Simulation summary

At the Stillinger-Weber (force field) level, ZnCd3SSeTe2 (Pm, no. 6) shows a Voigt–Reuss–Hill shear modulus of 25.55 GPa, a Young's modulus (Voigt–Reuss–Hill average) of 65.87 GPa, a Γ-point frequency of the computational cell's topmost phonon branch of 389.9 cm^-1, a mixing energy relative to Cd4SSeTe2 and Zn4SSeTe2 in the Amm2 structure of 11.69 meV per atom, an isotropic Poisson ratio (VRH) of 0.289 and a longitudinal wave speed c_L in a polycrystal of 3.923 km s⁻¹. According to SevenNet-0 (machine-learned potential), Hf2CoSn (P21/m, no. 11) (remark: doubtful: it relaxed to a cell whose proportions differ from the given one's by over 8%) has a Voigt–Reuss–Hill shear modulus of 18.57 GPa, a Young's modulus (Voigt–Reuss–Hill average) of 52.41 GPa, an isotropic Poisson ratio (VRH) of 0.411, a longitudinal wave speed c_L in a polycrystal of 3.323 km s⁻¹, a polycrystalline transverse sound velocity of 1.291 km s⁻¹ and an elastic-constant Debye temperature T_D of 160.8 K. According to MACE-MPA-0 (machine-learned potential), Sr4SnO6 (R-3c, no. 167) has a Voigt–Reuss–Hill shear modulus of 46.37 GPa, a Young's modulus (Voigt–Reuss–Hill average) of 118.5 GPa, a c11 of 137.8 GPa, a c12 of 60.91 GPa, a c13 of 49.66 GPa and a c33 of 215.2 GPa. At the MACE-MPA-0 (machine-learned potential) level, ScAgSnS3 (Cmcm) shows a Voigt–Reuss–Hill shear modulus of 15.30 GPa, a Young's modulus (Voigt–Reuss–Hill average) of 39.93 GPa, an isotropic Poisson ratio (VRH) of 0.305, a longitudinal wave speed c_L in a polycrystal of 3.523 km s⁻¹, a polycrystalline transverse sound velocity of 1.866 km s⁻¹ and an elastic-constant Debye temperature T_D of 217.8 K.